Q: What does DFT (r2SCAN) give for MnV2Te4 (space group C2/m)?
A: The shear elastic modulus is 27.6 GPa, the E-modulus is 70.5 GPa, the ν is 0.28, the crystallographic density Dx is 6.27 g/cc, the bulk modulus under hydrostatic loading is 52.4 GPa and the elastic anisotropy index Aᵁ is 0.48.